Calculated properties

compound	symmetry	system	method	remark	result
hexagonal wurtzite GaN(0001) slab between the O-terminated (101) surfaces of two RuO2 electrodes shorted together	-	8 cation planes thick, rutile RuO2 strained to fit the film, single domain, at the interface that the polarization points away from	r²SCAN+rVV10	not checked against measurements; the electrode is strained by up to 5.2%; an electrode reconstructed; an interface reacted	out-of-plane separation Δz between the film's outermost cations and the electrode's terminating plane 1.55 Å; out-of-plane buckling of the electrode's atomic layer adjacent to the film 2.38 Å; areal charge density σ of the nearer electrode half from Bader analysis -1.50 e/nm²; Bader atomic charge averaged over the film's outermost N atoms -1.16 e; max. height of film N above the film's terminating cation layer 2.47 Å
adsorbed Cu4 cluster on Si0.5Ge0.5(100)-(2×1) with the dangling bond of each surface dimer atom saturated by one H	-	most favorable adsorption geometry found, cluster unreacted with the surface	rev-vdW-DF2	the same calculation in r2SCAN+rVV10 missed its lab check; an atom lies within the surface; includes the cost of raising sunken adatoms to the surface; rests on an intact structure that is metastable against reacting with the surface; the flat form isn't level	cluster binding energy per atom vs. separated adatoms on the surface (positive = bound) 0.61 eV; energy to remove one atom from the cluster as an isolated adatom 0.92 eV
gas-phase dissociation MoCl2(OEt) → MoCl(OEt) + Cl	-	-	PBE0-D3(BJ)//ωB97X-D3(BJ)	not checked against measurements	bond cleavage energy at 0 K 4.22 eV
a-SiO2/1L-MoS2 heterostructure	-	Mo atom (bonded to 6 S at 2.38 to 2.39 Å; 3.1 Å into the monolayer MoS2 from the interface) in a stack	HSE06 on HSE06+D3(BJ) geometries	one small model of the interface	q_Mo (IAO, ground state) 0.41 e
aqueous-phase silicon–oxygen bond cleavage by HF in hydrogen silsesquioxane modeled as the SiH(OH)2–OSiH3 cluster	-	microsolvated by 3 extra waters, 1 mol/L etchant, associative route	ωB97M-V/SMD//B3LYP-D4	this method missed its lab check	gas-phase electronic contribution to ΔG‡ at 25 °C 21.8 kJ mol⁻¹; contribution of implicit solvation to the free energy of activation at 25 °C -26.5 kJ mol⁻¹; vibrational zero-point term in the activation Gibbs energy at T = 25 °C 7.1 kJ mol⁻¹; thermal enthalpy component of the free energy barrier at 25 °C -1.5 kJ mol⁻¹; entropic barrier −TΔS‡ at 25 °C 53.1 kJ mol⁻¹
gas-phase dissociation nPrSH⁺ → CH2CH2SH + CH3⁺	-	parent molecule: 1-propanethiol	ωB97M-V//ωB97X-D3(BJ)	not checked against measurements	ΔE_diss(0 K) 4.42 eV
ceria (CeO2)	Fm-3m	Mo on Ce's site	r2SCAN	the spin is unsure	number of unpaired electrons (q = +2) 0.0; number of unpaired electrons (q = 0) 2; μ_Mo in the PAW sphere at defect charge state q = 0 0.87 μB
amorphous HfO2 with 6.7 OH per nm²	-	HfCl4 adsorbed on a full inhibitor layer of butanethiol (bound by BuSH + OH* → C4H9S* + H2O; 3.3 per nm²), 1.19 nm² cell	ωB97M-V//r²SCAN+rVV10	not checked against measurements; includes a rearrangement of the surface; one patch of a glass that a learned potential made	molecular ΔE_ads (negative for binding) -1.71 eV
GaAs	F-43m	in tension along [111], other stresses relaxed	r2SCAN	-	ε_trans along [1-10] at ε_axial = +15% -1.3 %; ε_trans along [1-10] at ε_axial = +17.5% -1.3 %
Cp adsorbed on Al/Rh-terminated RhAl(110)	-	-	rev-vdW-DF2	-	shortest C-Rh distance (adsorbate C, surface Rh) 2.25 Å; longest C–C bond in the adsorbed species 1.47 Å
clean TiN (100) facet	-	reaction Hf(NMe2)4 → C8H23HfN4* + H* (by C-H scission, on the surface's metal atoms; Hf(NMe2)4 = tetrakis(dimethylamido)hafnium) at a full inhibitor layer of butanethiol (bound by BuSH → C4H9S* + ½ H2; 5.6 per nm²), 1.78 nm² periodic slab model	rev-vdW-DF2//r²SCAN+rVV10	not checked against measurements; from a constrained structure, not a true saddle; its electronic state is in doubt; the inhibitors move aside, over an unknown barrier; the reference layer relaxed to a lower form	barrier height measured from the adsorbed state 5.77 eV
one Co atom adsorbed on 4% biaxially tensile-strained free-standing pristine monolayer 1H-WSe2	-	at the saddle point for penetration through the sheet	r²SCAN+rVV10	-	vertical distance from the sheet midplane 1.90 Å; Co Bader charge 0.27 e; Hirshfeld spin population of Co, N↑ − N↓ 1.17 μB; N↑ − N↓ 1 μB; d_min(Co–W) 2.19 Å; d_min(Co–Se) 2.21 Å
adsorbed NO on Si-terminated IrSi(011), with lattice axes ordered b < a < c	-	periodic surface cell of 1.57 square nanometres	rev-vdW-DF2	lies above a mixture of thinner and denser layers in rev-vdW-DF2	eΦ at an adsorbate coverage of 5.1 per nm² 6.25 eV; q_Bader per adsorbate (average, 5.1 nm⁻²) -1.76 e
process 2 NbOCl3(cr) → Nb2Cl6O2(g)	-	P-421m chain phase, primitive cell of 4 formula units	r²SCAN+rVV10//rev-vdW-DF2	the same calculation in rev-vdW-DF2 missed its lab check on differences between like compounds	static energy of sublimation ΔE_sub, phonons and molecular vibrations excluded 198.1 kJ mol⁻¹; enthalpy of sublimation at 298 K 194.3 kJ mol⁻¹
clean (110)-oriented NiAl surface	-	N atom (bonded to 2 H and N, and to Al of the surface) of intact adsorbed N2H4, θ = 1.08 nm⁻²	RPBE ΔSCF on r²SCAN+rVV10 geometries	its lab check passed, but had no case like this	N 1s core-level binding energy relative to E_F (calibrated against one experimental peak) 400.84 eV
amorphous indium zinc oxide (1:1 In:Zn) with one O replaced by F	-	charge +1, as a fluoride ion, with F bonded to Zn at 1.98 Å, Zn at 2.02 Å, In at 2.26 Å	r2SCAN	a learned potential made the glass	largest harmonic vibrational wavenumber with only the defect atoms free to move 388 cm⁻¹; net atomic charge of that F from Bader analysis -0.79 e
Si substituting for Al at the coincidence interface of Al-terminated θ-CuAl2(001) with two sheets of graphene	-	one solute atom per 1.08 nm², matched at 3:20 surface cells, rotated by 15°, graphene strained by 3.5% and -0.4%	rev-vdW-DF2	the same calculation in r2SCAN missed its lab check; an idealized interface, with no sites tried inside the graphene	Rice-Wang embrittlement energy per solute atom, signed negative for embrittlers and positive for cohesion enhancers, solute ending up on the CuAl2 fracture surface 0.00 eV
amorphous phase of In-Ga-Zn-O with 2:2:1 cation stoichiometry	-	Ga atom (bonded to 4 O; 3.71 Å from the defect) at interstitial H (charge -1; as H on metal; nearest metals In at 1.9 Å, In at 2.0 Å, Ga at 2.8 Å, Ga at 3.0 Å and In at 3.3 Å)	r2SCAN	not checked against measurements; a learned potential made the glass; usually not the lowest form at this charge; without the cell's charged background, about 0.2 eV higher per unit of positive charge; with the core hole its sign may differ	Ga 1s BE shift (initial state only) vs. mean Ga BE of the defect-free film -0.14 eV; initial-state ΔBE(Ga 1s) vs. the same atom without the defect 0.05 eV
YAl3N4	Cm	interstitial Ta, an ordered alloy	r2SCAN	this charge state isn't settled	nearest-neighbour Ta–N distance, charge state +2 1.96 Å; nearest-neighbour Ta–N distance, charge state 0 2.15 Å; nearest-neighbour Ta–N distance, charge state -2 1.94 Å
zinc blende GaN doped with 16.7% In on the cation sites	-	relaxed lattice parameters and positions (zero stress), one Ga40In8N48 SQS, no configurational averaging	HSE06 on r²SCAN+rVV10 geometries	not checked against measurements	ΔE relative to wurtzite 20.1 meV per formula unit
Ag2SrSi2	I4/mmm, tetragonal	geometry optimized at the r²SCAN level	PBEsol + Boltzmann transport with a constant mean free path	the same calculation in r2SCAN missed its lab check; a component's sign depends on the scattering that is assumed	295 K ordinary Hall coeff. (low field, B along a, − for electrons, + for holes) -0.756 ×10⁻¹⁰ m³/C; low-field ordinary Hall coefficient R_H at 295 K for B ∥ c 0.001 ×10⁻¹⁰ m³/C; low-field ordinary Hall constant at 295 K, averaged over field directions (positive if hole-like) -0.504 ×10⁻¹⁰ m³/C
amorphous phase of In-Ga-Zn-O with 2:1:2 cation stoichiometry	-	In atom (bonded to 6 O; 3.11 Å from the defect) at interstitial H (charge +1; as a hydroxyl; nearest metals Zn at 2.4 Å, Zn at 2.5 Å, In at 2.8 Å, Ga at 3.0 Å and In at 3.1 Å)	r2SCAN	such values missed their lab check, which had only other elements; a learned potential made the glass	QCC C_Q for In-115 96 MHz; EFG tensor asymmetry 0.58
the aqueous cleavage of the Ga-Sb bond of GaCl2(H2O)-SbH2 (a cluster model of GaSb) by HBr	-	3 further explicit waters, etchant at 1 mol/L, its parts already together, a path on which the metal first binds the new group	ωB97M-V/SMD//B3LYP-D4	this method missed its lab check; includes the metal's uptake of water; the metal may hold too few waters	Gibbs energy at 25 °C of transition state 1 (Ga–Br formation with Ga–O scission) with respect to the infinitely separated reactants 34.1 kJ mol⁻¹; relative Gibbs energy of intermediate 1 (bond intact, new group other than H2O on the metal center, 25 °C, separated reactants = 0) -6.1 kJ mol⁻¹; free energy of the hydrogen-transfer transition state TS2 with respect to the isolated reactants at 25 °C 66.7 kJ mol⁻¹; Gibbs free energy of the second intermediate (bond intact, new non-water ligand on the metal) relative to the separated reactants at 25 °C 36.6 kJ mol⁻¹; G(TS3, Ga-Sb breaking) − ΣG(isolated reactants) at 25 °C 49.3 kJ mol⁻¹; G_rel of the product complex (25 °C, reference: infinitely separated reactants) -10.3 kJ mol⁻¹
Au3Zr	Pmmn, orthorhombic	r2SCAN cell and atomic positions, with b > c > a	r2SCAN	-	areal ballistic conductance for transport normal to the (111) plane 0.519 ×10¹⁵ S/m²